DFT results

Compound; Space group; System; Functional; Distance from the Se atom to its nearest neighbour, Sc (charge 0) [Å]; Displacement of the Se atom from the lattice site (charge 0) [Å]; Distance from the Se atom to its nearest neighbour, Sc (charge -2) [Å]; Displacement of the Se atom from the lattice site (charge -2) [Å]
cubic Sc2O3; Ia-3; Se_O; r2SCAN; 2.38; 0.39; 2.38; 0.37